RbMoTeO$_{6}$ (space group P312, #149), (11$\bar{2}$0) slab, 8.0 Å thin film / TM / E$_{vac}$ − E$_{F}$ 7.3 eV
Sr$_{2}$NiCu (space group R3m, #160), point defect $\mathrm{V_{Ni}}^{0}$, 28-site supercell, all Δμ = 0 relative to the elemental phases / DFT-PBEsol / formation energy E$_{f}$ 0.4 eV